Cu2CdSiSSe3 (Cm), -1.6% uniaxial strain along [100] by PBE0 -> softest optical mode frequency at q = 0 (negative if unstable) 51.86 cm-1
PbWO3 (Pm-3m) by HSE12 -> K_0 229 GPa
Al2Sn2Si2O11 (P-1) by r2SCAN+D3(BJ) -> average volume per atom 14.0 A^3/atom
barium aluminum niobate (Ba2AlNbO6) (Fm-3m), +1% uniaxial strain along [111] by r2SCAN (remark: without LO-TO splitting) -> highest-frequency Γ mode without LO–TO splitting 754 cm-1
Na3VS3Se (R3m) by vdW-DF3-opt1 -> formation energy from the elements -1.00 eV per atom
InGaAs2O8 (P-1) by SG4 -> directional harmonic mean hole mass ⟨1/m_h*⟩⁻¹ 1.515 m₀
ScHf3Ti2 (Amm2) by AM05 (remark: doubtful: it includes the strain energy of another functional's geometry) -> excess enthalpy over a mechanical mixture of P-62m ScTi5 and P-62m ScHf5 29.85 meV atom⁻¹
VNbC2 (I41/amd) by PBEsol -> average volume per atom 10.0 A^3/atom
SrAg2SiS3Se (P1) by PBEsol -> K_0 51 GPa
RaSrBr4 (R-3m), +3% biaxial strain in the (0001) plane by M08-SO -> theoretical electronic band gap 6.28 eV
Li2HgSiS3Te (Cm) by HSE06 -> theoretical electronic band gap 2.03 eV
VFe4 (I4/mmm) by PBEsol (remark: doubtful) -> theoretical electronic band gap 0.00 eV